First-principles data

OH-covered m-HfO$_{2}$($\bar{1}$11) (terminal hydroxyls: 2.3 nm⁻², bridging hydroxyls: 2.3 nm⁻²), reaction Ru(dmbd)(CO)3 → RuC9H10O3* (in which the surface's O-H bond parts; Ru(dmbd)(CO)3 = tricarbonyl(2,3-dimethylbutadiene)ruthenium), 1.31 nm² supercell, gas pressure 10 Pa | transition-state theory on optB88-vdW//r2SCAN+rVV10 (remark: r2SCAN+rVV10 missed its lab check on sticking probabilities; the product can fall back, so it assumes a further step that takes 1 s) | log10 of the net rate per site in s⁻¹, ignoring competing reactions (150 °C) -7.2 | log10 of the net rate per site in s⁻¹, ignoring competing reactions (250 °C) -8.9 | log10 of the net rate per site in s⁻¹, ignoring competing reactions (350 °C) -10.1 | log10 of the net rate per site in s⁻¹, ignoring competing reactions (450 °C) -11.0